First-principles data

formula	symmetry	case	functional	remark	result
MgZnSe2	P-4m2	Ni on Zn's site, an ordered alloy	r2SCAN+rVV10 with HSE06 band edges	such peaks were too low in GaN; this method missed its lab check on levels	luminescence peak if a centre of charge -1 captures a hole radiatively 2.06 eV
Al8SbAs7	F-43m	W on Al's site, an ordered alloy, on the 16e site with 3 As + 1 Sb neighbours at a mean 2.49 Å	r2SCAN with HSE06 band edges	such peaks were too low in GaN	luminescence peak if a centre of charge 0 captures a hole radiatively 1.12 eV
stibnite antimony trisulfide	-	substitutional chromium impurity at the antimony site, 4c Wyckoff site, 5 S neighbors, mean distance 2.70 Å	r2SCAN+rVV10 with HSE06 band edges	such peaks were too low in GaN; this method missed its lab check on levels	luminescence peak if a centre of charge -1 captures a hole radiatively 0.87 eV
GaAl3P4	P-43m	Ta on Ga's site, an ordered alloy	r2SCAN with HSE06 band edges	such peaks were too low in GaN	luminescence peak if a centre of charge 0 captures a hole radiatively 1.12 eV
α-quartz GeO2	P3121	B on Ge's site	r2SCAN with HSE06 band edges + a polaron self-interaction correction	such peaks were too low in GaN; this method missed its lab check on levels	PL peak position for radiative electron capture by the 0 charge state 1.04 eV
cubic ordered Mg0.25Zn0.75Se	#215	substitutional niobium impurity at the magnesium site, ordered alloy	r2SCAN with HSE06 band edges	such peaks were too low in GaN	PL peak position for radiative electron capture by the +2 charge state 1.62 eV
cubic ordered Mg0.75Cd0.25Te	#215	substitutional arsenic impurity at the cadmium site, ordered alloy	r2SCAN+rVV10 with HSE06 band edges	such peaks were too low in GaN	luminescence peak if a centre of charge 0 captures a hole radiatively 0.82 eV
cubic calcium fluoride	-	substitutional selenium impurity at the fluorine site	r2SCAN with HSE06 band edges	such peaks were too low in GaN; this method missed its lab check on levels	luminescence peak if a centre of charge -1 captures a hole radiatively 3.82 eV
monoclinic ordered In0.125Al0.875N	#8	substitutional barium impurity at the indium site, ordered alloy	r2SCAN with HSE06 band edges + a polaron self-interaction correction	such peaks were too low in GaN; this method missed its lab check on levels	PL peak position for radiative electron capture by the 0 charge state 1.79 eV
tetragonal ordered In0.5Al0.5P	#115	interstitial argon	r2SCAN with HSE06 band edges	the carriers may be the host's own; a lower state may be missing; such peaks were too low in GaN	PL peak position for radiative electron capture by the +2 charge state 0.81 eV
cubic ordered ZnSe0.25S0.75	#215	substitutional silicon impurity at the sulfur site, ordered alloy	r2SCAN with HSE06 band edges	such peaks were too low in GaN	luminescence peak if a centre of charge -1 captures a hole radiatively 1.31 eV
cubic ordered In0.25Al0.75As	#215	substitutional rhodium impurity at the indium site, ordered alloy	r2SCAN with HSE06 band edges	such peaks were too low in GaN	PL peak position for radiative electron capture by the 0 charge state 0.89 eV
2H-molybdenum diselenide	#194	substitutional lead impurity at the molybdenum site	r2SCAN+rVV10 with HSE06 band edges	such peaks were too low in GaN	PL peak position for radiative electron capture by the 0 charge state 0.81 eV
cristobalite-like germanium diselenide	#122	interstitial iron	r2SCAN+rVV10 with HSE06 band edges	a lower state may be missing; such peaks were too low in GaN	luminescence peak if a centre of charge -1 captures a hole radiatively 1.00 eV
B-Ta2O5	C2/c	B on O's site, on the 8f site with 2 Ta neighbours at a mean 1.92 Å	r2SCAN with HSE06 band edges	such peaks were too low in GaN	luminescence peak if a centre of charge 0 captures a hole radiatively 3.30 eV
cubic ordered In0.25Al0.75P	#215	substitutional tin impurity at the phosphorus site, ordered alloy	r2SCAN with HSE06 band edges	such peaks were too low in GaN; this method missed its lab check on levels	PL peak position for radiative electron capture by the 0 charge state 0.97 eV